Calculated properties

r2SCAN predicts that Ta at the symmetric [1-210] tilt grain boundary with (10-13) boundary plane in hcp Ru (solute at its minimum-energy site, area per solute 0.67 nm²) has a shortest Ta-Ru distance from the solute of 2.73 Å, a Bader charge of the Ta solute of 1.41 e and a Voronoi volume of the Ta solute of 15.2 Å³.